rev-vdW-DF2//r²SCAN+rVV10 gives the reaction MoO2Br* + H2 → MoHOBr(OH)* on TiN(111) with a full layer of O in the places of the next N, and H on one O in three, carrying the product of O-H* + MoO2Br2 → O-MoO2Br* + HBr (0.93 nm² surface unit cell) (remark: not checked against measurements; other bonds change too; the reference surface relaxed to a lower form) a reaction energy from the separated reactants to the adsorbed products of 0.24 eV.
r²SCAN+rVV10 predicts that the reaction MoF6 → MoF5* + F* on clean (111) facet of Rh (0.99 nm² surface unit cell) (remark: not checked against measurements; r2SCAN+rVV10's magnetism here may be an artefact) has a ΔE_rxn (separated reactants → adsorbed products, surface annealed) of -1.44 eV.
rev-vdW-DF2//r²SCAN+rVV10 gives the reaction MoO2Cl2 → MoO2Cl* + Cl* on amorphous HfO2 bearing 6.7 fluorine atoms per square nanometer (1.19 nm² surface unit cell) (remark: not checked against measurements; one patch of a glass that a learned potential made; the slab has a lower form) a reaction energy from the separated reactants to the adsorbed products of -1.18 eV.
r²SCAN+rVV10 gives the reaction Ta(NtBu)(NMe2)3 → Ta(NtBu)(NMe2)2* + NMe2* (Ta(NtBu)(NMe2)3 = (tert-butylimido)tris(dimethylamido)tantalum) at a full inhibitor layer of aniline (bound by aniline → C6H6N* + ½ H2; 2.6 per nm²), less one molecule per cell, on bare Mo(110) (1.54 nm² cell) (remark: not checked against measurements) a reaction energy from the separated reactants to the adsorbed products of -1.50 eV.
optB88-vdW//r²SCAN+rVV10 gives the reaction C4H10O3P* + H2O → BuPO3H2 + OH* at a full inhibitor layer of butylphosphonic acid (bound by BuPO3H2 → PC4H10O3* + ½ H2; 4.8 per nm²) on clean (111) facet of Pt (1.67 nm² surface unit cell) (remark: r2SCAN+rVV10 missed its lab check on layers' densities and losses) a reaction energy from the separated reactants to the adsorbed products of 0.64 eV.
rev-vdW-DF2//r²SCAN+rVV10 predicts that the reaction HfCl4 → HfCl3* + Cl* at a full inhibitor layer of aniline (bound by aniline → C6H6N* + ½ H2; 2.7 per nm²) on bare W(110) (1.48 nm² cell) (remark: not checked against measurements) has a reaction energy from the separated reactants to the adsorbed products of -0.97 eV.
optB88-vdW//r²SCAN+rVV10 predicts that the reaction Co(C5H5)(CO)* + H2 → CoH(C5H5)(CO)* + H* (with that H on an atom that held the fragment) on amorphous Si3N4 with 4.3 NH2 and 4.3 NH per nm², carrying the product of CoCp(CO)2 → Co(C5H5)(CO)* + CO (1.16 nm² surface unit cell) (remark: not checked against measurements; its edge-sharing tetrahedra may be unusually reactive; one patch of a glass that a learned potential made; other bonds change too; the path runs on past a lower product; the precursor's own reaction is doubtful; the slab has a lower form) has a reaction energy from the separated reactants to the adsorbed products of 0.21 eV.
rev-vdW-DF2//r²SCAN+rVV10 predicts that the reaction HfCl4 → HfCl4* (between the inhibitors) at a full inhibitor layer of 3-hexyne (bound by hexyne → C6H9* + ½ H2; 3.2 per nm²), less one molecule per cell, on bare cubic TaN(100), distorted (1.54 nm² surface unit cell) (remark: not checked against measurements; its electronic state is in doubt; the ideal slab's distortion is peculiar to this cell) has a reaction energy from the separated reactants to the adsorbed products of -2.92 eV.